Q: What does PET-MAD-S 1.6 (machine-learned potential) give for CaLaLiIn in P42/mmc?
A: The volume is 29.0 Å³ per atom.

Q: What does rSCAN give for CoNi3SiGe in P-6m2?
A: The computed band gap is 0.00 eV.